DFT results

At the DFT (r2SCAN) level, NbAsP (#12) shows a density of states within about 0.4 eV of the Fermi level of 0.133 states/eV per atom.